Formula, Space group, System, Method, Remark, Reduction in lattice thermal conductivity at 300 K [%], Δ(1/κ) at 300 K [m K/kW]
4H-SiC, P63mc, "Gd on C's site, 4H polytype, quasi-cubic (k) C site, charge +2, 1 unpaired electron, Gd relaxed off the site, no free-carrier scattering, 1e20 defects/cm³, averaged over directions", PBEsol (partly with r2SCAN force constants) + T-matrix and Boltzmann transport, "the same calculation in r2SCAN missed its lab check on dopants that give free carriers; the defect's scattering is probably a little low; leaves out scattering by the defect's spin or reorientation; may not be converged in the phonon mesh; from a small supercell, whose images affect the defect strongly; rough, as its distortion may be an artifact of one k-point", 82, 11